## Si→C substitution at the CoSi2/Si(111) interface (type B), 0.65×10¹⁴ atoms/cm²
DFT-r2SCAN results
remark: another sort of site lies lower; a nearly equal site gives another shift; the contact is strongly strained; an idealized interface; this method failed its lab check
E_seg (from bulk Si): 0.04 eV
segregation energy from bulk CoSi2: -1.78 eV

## Sb occupying the Si site at the SiO2/Si(001) boundary, abrupt model, 0.84×10¹⁴ atoms/cm²
DFT-r2SCAN results
remark: a nearly equal site gives another shift; an idealized interface; this method failed its lab check
E_seg (from bulk Si): 0.07 eV

## Fe in place of Ga or In at the interface of In0.25Ga0.75As on GaAs(001), 1.56×10¹⁴ per cm²
DFT-HSE06 results
segregation energy from bulk GaAs: -0.11 eV
segregation energy from bulk In0.25Ga0.75As: 0.01 eV
dopant energy in bulk In0.25Ga0.75As relative to bulk GaAs: -0.11 eV
change in band lineup (In0.25Ga0.75As minus GaAs): 0.01 eV

## B in place of Si at the interface of C49-TiSi2(010) on Si(001), 1.69×10¹⁴ per cm²
DFT-HSE06 results
remark: another sort of site lies lower; the contact is strongly strained; the reference site may not be converged; an idealized interface; the same calculation in r2SCAN failed its lab check
E_seg (from bulk Si): -0.66 eV
segregation energy E_seg referenced to C49-TiSi2 bulk (negative = favors interface): 0.52 eV
impurity energy difference between bulk C49-TiSi2 and bulk Si, E(C49-TiSi2) − E(Si): -1.18 eV

## H interstitial at the TiSi/Si interface with TiSi(001) ∥ Si(111), 1.95×10¹⁴ atoms/cm²
DFT-r2SCAN results
remark: the contact is strongly strained; an idealized interface; this method failed its lab check
E_seg (from bulk Si): -1.36 eV
segregation energy from bulk TiSi: 0.01 eV
transfer energy from bulk Si to bulk TiSi: -1.37 eV

## Si substituting for Ga at the NiAl(001)/GaAs(001) interface, 0.78×10¹⁴ atoms/cm²
DFT-r2SCAN results
remark: the reference site may not be converged; an idealized interface; this method failed its lab check on Si and Ge
segregation energy from bulk GaAs: -0.60 eV

## Al0.5Ga0.5As/GaAs(001) heterojunction with an interfacial O_As defect, 1.56×10¹⁴ atoms/cm²
DFT-r2SCAN results
segregation energy from bulk GaAs: -1.10 eV
segregation energy from bulk Al0.5Ga0.5As: -0.01 eV
dopant energy in bulk Al0.5Ga0.5As relative to bulk GaAs: -1.09 eV

## As in place of Si at the interface of NiSi(101) on Si(111), 1.95×10¹⁴ per cm²
DFT-r2SCAN results
remark: a lone dopant may differ; an idealized interface; this method failed its lab check
E_seg (from bulk Si): -0.99 eV
segregation energy from bulk NiSi: -1.16 eV
transfer energy from bulk Si to bulk NiSi: 0.17 eV
electron barrier change due to interface doping, ΦBn(doped) − ΦBn(clean): 0.06 eV

## H as an interstitial at the interface of NiSi0.5Ge0.5(10-1) on Si0.5Ge0.5(111), 1.88×10¹⁴ per cm²
DFT-HSE06 results
remark: an idealized interface; the same calculation in r2SCAN failed its lab check
segregation energy from bulk Si0.5Ge0.5: -1.63 eV
segregation energy from bulk NiSi0.5Ge0.5: -0.63 eV
dopant energy in bulk NiSi0.5Ge0.5 relative to bulk Si0.5Ge0.5: -1.00 eV
electron barrier change due to interface doping, ΦBn(doped) − ΦBn(clean): 0.24 eV

## Ga_Ge at the NiGe(001)/Ge(001) interface, 1.03×10¹⁴ atoms/cm²
DFT-r2SCAN results
remark: the contact is strongly strained; an idealized interface; this method failed its lab check
E_seg (from bulk Ge): -0.55 eV
segregation energy from bulk NiGe: -0.21 eV
transfer energy from bulk Ge to bulk NiGe: -0.33 eV

## Si in place of Ga at the interface of Pt(001) on GaAs(001), 0.78×10¹⁴ per cm²
DFT-r2SCAN results
remark: the reference site may not be converged; an idealized interface; this method failed its lab check on Si and Ge
segregation energy from bulk GaAs: -1.67 eV

## S in place of Ge at the interface of NiGe(212) on Ge(001), 0.78×10¹⁴ per cm²
DFT-r2SCAN results
remark: a nearly equal site gives another shift; the contact is strongly strained; the reference site may not be converged; an idealized interface; this method failed its lab check
E_seg (from bulk Ge): -1.80 eV
segregation energy from bulk NiGe: -0.45 eV

## Be-on-Al or Be-on-Ga substitutional defect at the interface of AlN on (0001) GaN, 2.85×10¹⁴ atoms/cm²
DFT-HSE06 results
segregation energy from bulk GaN: -0.04 eV
segregation energy from bulk AlN: -0.03 eV
dopant energy in bulk AlN relative to bulk GaN: -0.01 eV

## Cu as an interstitial at the interface of Si on Si0.75Ge0.25(001), 1.66×10¹⁴ per cm²
DFT-r2SCAN results
remark: the alloy is an ordered stand-in
segregation energy from bulk Si0.75Ge0.25: -0.09 eV
E_seg (from bulk Si): -0.02 eV
energy of transfer from bulk Si0.75Ge0.25 to bulk silicon: -0.07 eV

## TiC(111)/4H-SiC(0001) contact with interfacial B_Si substitution, 0.76×10¹⁴ atoms/cm²
DFT-r2SCAN results
remark: the reference site may not be converged; an idealized interface; this method failed its lab check on Si and Ge
E_seg (bulk 4H-SiC → interface): -1.03 eV

## lithium interstitial defect at the interface of SiO2 with silicon (001), abrupt model, 1.69×10¹⁴ atoms/cm²
DFT-HSE06 results
remark: a lone dopant may differ; an idealized interface; this method failed its lab check
E_seg (from bulk Si): -0.88 eV

## Zr dopant on the interfacial Ni site of the NiSi(010)/Si(001) contact, 1.69×10¹⁴ atoms/cm²
DFT-HSE06 results
remark: another sort of site lies lower; a nearly equal site gives another shift; this method puts another site lower; a lone dopant may differ; an idealized interface; the same calculation in r2SCAN failed its lab check
segregation energy from bulk NiSi: -1.51 eV
electron barrier change due to interface doping, ΦBn(doped) − ΦBn(clean): 0.11 eV

## C-doped TiGe2(010)/Ge(001) interface (C on Ge site), 1.24×10¹⁴ atoms/cm²
DFT-HSE06 results
remark: another sort of site lies lower; the contact is strongly strained; an idealized interface; the same calculation in r2SCAN failed its lab check
E_seg (from bulk Ge): -1.92 eV
segregation energy from bulk TiGe2: -2.98 eV
transfer energy from bulk Ge to bulk TiGe2: 1.06 eV

## In in place of Si at the interface of NiSi2(110) on Si(110), 1.59×10¹⁴ per cm²
DFT-r2SCAN results
remark: an idealized interface; this method failed its lab check
E_seg (from bulk Si): -1.03 eV
segregation energy from bulk NiSi2: -0.31 eV
transfer energy from bulk Si to bulk NiSi2: -0.73 eV
electron barrier change due to interface doping, ΦBn(doped) − ΦBn(clean): 0.05 eV

## TiC(111)/4H-SiC(000-1) contact with interfacial P_Si substitution, 3.05×10¹⁴ atoms/cm²
DFT-r2SCAN results
remark: a nearly equal site gives another shift; the reference site may not be converged; an idealized interface; this method failed its lab check on Si and Ge
E_seg (bulk 4H-SiC → interface): -0.24 eV

## As_Si at the TiN(001)/Si(001) interface, 0.67×10¹⁴ atoms/cm²
DFT-r2SCAN results
remark: the reference site may not be converged; an idealized interface; this method failed its lab check
E_seg (from bulk Si): -1.36 eV

## As_Si at the NiSi2(001)/Si(001) interface, 0.84×10¹⁴ atoms/cm²
DFT-r2SCAN results
remark: an idealized interface; this method failed its lab check
E_seg (from bulk Si): -0.28 eV
segregation energy from bulk NiSi2: -0.71 eV

## Se substituting for Ge or Si at the Si0.75Ge0.25/Si(001) heterointerface, 0.84×10¹⁴ atoms/cm²
DFT-r2SCAN results
remark: the alloy is an ordered stand-in
E_seg (from bulk Si): -0.07 eV
segregation energy from bulk Si0.75Ge0.25: 0.02 eV

## TiN(111)/4H-SiC(0001) contact with interfacial Al_Si substitution, 0.76×10¹⁴ atoms/cm²
DFT-r2SCAN results
remark: the reference site may not be converged; an idealized interface; this method failed its lab check on Si and Ge
E_seg (bulk 4H-SiC → interface): -0.51 eV

## Sn in place of Ge or Si at the interface of NiSi0.5Ge0.5(010) on Si0.5Ge0.5(001), 0.81×10¹⁴ per cm²
DFT-r2SCAN results
remark: an idealized interface; this method failed its lab check
segregation energy from bulk Si0.5Ge0.5: -0.33 eV
segregation energy from bulk NiSi0.5Ge0.5: -0.38 eV
electron barrier change due to interface doping, ΦBn(doped) − ΦBn(clean): -0.02 eV

## Cl interstitial at the Er3Si5/Si interface with Er3Si5(11-21) ∥ Si(001), 1.69×10¹⁴ atoms/cm²
DFT-HSE06 results
remark: another sort of site lies lower; a nearly equal site gives another shift; a lone dopant may differ; an idealized interface; the same calculation in r2SCAN failed its lab check
E_seg (from bulk Si): -3.89 eV
segregation energy from bulk Er3Si5: -2.20 eV
transfer energy from bulk Si to bulk Er3Si5: -1.69 eV

## Te_(Ge,Si) at the CoSi2(001)/Si0.5Ge0.5(001) interface, 1.62×10¹⁴ atoms/cm²
DFT-r2SCAN results
remark: the contact is strongly strained; a lone dopant may differ; an idealized interface; this method failed its lab check
segregation energy from bulk Si0.5Ge0.5: -1.13 eV
segregation energy from bulk CoSi2: -0.94 eV

## C54-TiSi2(311) contact on Si(111) with Ge_Si at the interface, 1.3×10¹⁴ atoms/cm²
DFT-HSE06 results
remark: the contact is strongly strained; an idealized interface; the same calculation in r2SCAN failed its lab check
E_seg (from bulk Si): -0.07 eV
segregation energy from bulk C54-TiSi2: -0.24 eV
difference in impurity formation energy, bulk C54-TiSi2 minus bulk Si: 0.16 eV

## Bi occupying the Si site at the junction of C49 TiSi2(021) with Si(110), 1.19×10¹⁴ atoms/cm²
DFT-HSE06 results
remark: the contact is strongly strained; the reference site may not be converged; an idealized interface; the same calculation in r2SCAN failed its lab check
E_seg (from bulk Si): -1.69 eV
segregation energy E_seg referenced to C49-TiSi2 bulk (negative = favors interface): -2.25 eV
impurity energy difference between bulk C49-TiSi2 and bulk Si, E(C49-TiSi2) − E(Si): 0.56 eV

## hydrogen on an interstitial interface site of a Ti5Si3(0001) film on Si0.5Ge0.5(111), 1.88×10¹⁴ atoms/cm²
DFT-HSE06 results
remark: the contact is strongly strained; an idealized interface; the same calculation in r2SCAN failed its lab check
segregation energy from bulk Si0.5Ge0.5: -1.63 eV
segregation energy from bulk Ti5Si3: 0.72 eV
dopant energy in bulk Ti5Si3 relative to bulk Si0.5Ge0.5: -2.35 eV

## Al0.5Ga0.5As/GaAs(001) heterojunction with an interfacial Sb_As defect, 0.78×10¹⁴ atoms/cm²
DFT-r2SCAN results
segregation energy from bulk GaAs: 0.00 eV
segregation energy from bulk Al0.5Ga0.5As: -0.15 eV
change in band lineup (Al0.5Ga0.5As minus GaAs): 0.00 eV

## Si-doped NiGe(101)/Ge(111) interface (Si on Ge site), 1.79×10¹⁴ atoms/cm²
DFT-r2SCAN results
remark: an idealized interface; this method failed its lab check
E_seg (from bulk Ge): -0.29 eV
segregation energy from bulk NiGe: 0.08 eV
transfer energy from bulk Ge to bulk NiGe: -0.37 eV
electron barrier change due to interface doping, ΦBn(doped) − ΦBn(clean): 0.00 eV